DFT results

The reaction O-Mn(iPr-amd)* + NH3 → O-Mn(NH2)* + HiPr-amd (co-reactant's ligand exchange; following O-H* + Mn(iPr-amd)2 → O-Mn(iPr-amd)* + HiPr-amd; the grafted Mn is bonded to one O and one OH of the surface; iPr-amd = N,N'-diisopropylacetamidinato) on alpha-cristobalite SiO2 (101) surface, single silanol coverage 4.9 /nm² (in-plane supercell area 1.63 nm²) was studied in HSE06-D3(BJ)//r²SCAN+rVV10 (remark: r2SCAN+rVV10 missed its lab check on barriers; a barrierless path may exist), where its energy barrier measured from the adsorbed state equals 0.95 eV, its ETS − E(separated reactants) equals 0.09 eV and its reverse activation barrier measured from the adsorbed final state equals 0.04 eV.